Simulation summary

1. amorphous SiOCN with 11% H (modelled as Si40O40N18C10H14), reaction Si-N + HCl → Si-Cl + H-N of one molecule with one Si-N bond, at one 1.72 Å bond picked as typical, with the attacked Si bonded to 2 O and 2 N, and the leaving N to 3 Si at angles of 122° and 127° to the bond: PBE0-D3(BJ) on r²SCAN+rVV10 geometries (remark: barely checked against measurements; the glass is a bond-switching model; probably about 0.2 eV too low, to judge by coupled cluster on molecules; the attacked bond doesn't fully break) transition-state energy relative to the gas-phase molecule and pristine glass 1.48 eV, transition-state energy above the molecule's lowest state beside the bond 0.95 eV
2. H-transfer step from adsorbed CH3CH2CH to the Ir(211) surface, CH3CH2CH* → CH3CH2C* + H*: harmonic transition-state theory on RPBE//rev-vdW-DF2 log10 of the forward rate coefficient in s⁻¹ at 200 °C 10.4, log10 of the forward rate coefficient in s⁻¹ at 300 °C 10.9, log10 of the forward rate coefficient in s⁻¹ at 400 °C 11.2, log10 kb (s⁻¹ per site, unit coverages) at 300 °C 5.9
3. low quartz (silicon(IV) oxide), interstitial oxygen, ground-state structure at each charge state q: DD-r²SCAN (remark: not checked against measurements) lowest principal value of the defect elastic dipole, q = -2, Fermi energy at the valence-band maximum (expansion positive) -0.8 eV, median eigenvalue of Pij for q = -2 and EF = Ev (positive = lattice expansion) 8.7 eV, largest principal elastic dipole component, q = -2, Fermi level referenced to and set at the VBM (positive sign for lattice dilation) 9.8 eV
4. gaseous AsFCl⁻, anion of: chlorofluoroarsenic: ωB97M-V//ωB97X-D3(BJ) 2S+1 (ground state) 1